First-principles data

crystal  symmetry  functional  phonon-limited resistivity at 300 K [μΩ cm]
tetragonal AsCu<sub>2</sub>GeSr  I4mm, No. 107  r²SCAN  18.2
orthorhombic InNi<sub>2</sub>Y<sub>2</sub>  Cmmm, No. 65  r²SCAN  17.7
orthorhombic Bi<sub>2</sub>Yb  Cmcm, No. 63  PBEsol  22.4
rhombohedral Sr<sub>2</sub>N (distrontium nitride)  R-3m, No. 166  r²SCAN  8.5